Compound  Symmetry  System  Method  Remark  Result
SiC (carborundum)  P63mc, #186  one S atom replacing one C atom at the (0001)-plane stacking fault SF(4,1), 4H polytype, Zhdanov notation read towards the Si face, charge state 0  r2SCAN (VASP)  not checked against measurements; the charge may not stay on the guest; a lower structure may be missing  segregation energy at the site closest to the fault plane (relative to the bulk hexagonal site, negative if bound) -0.609 eV; segregation energy at the most stable site near the fault (relative to the bulk hexagonal site, negative if bound) -0.615 eV
Ru (elemental ruthenium)  P63/mmc, #194  substitutional Co on the Ru site at the maximum of the generalized stacking fault energy (GSFE) curve for 1/3[-12-10] slip on the (10-10) plane  r²SCAN  not checked against measurements  segregation energy at the site closest to the fault plane (negative = bound) -0.082 eV; ΔE_seg (most favorable site near the fault, negative = segregation favored) -0.238 eV
Cu (copper)  Fm-3m, #225  As_Cu at the ISF on the (111) plane  PBEsol on r2SCAN geometries  not checked against measurements  segregation energy at the site closest to the fault plane (negative = bound) -0.135 eV